Simulation summary

[PET-OMAD-S (machine-learned potential)] LaScAl2 in Fm-3m: formation energy per atom = -0.33 eV per atom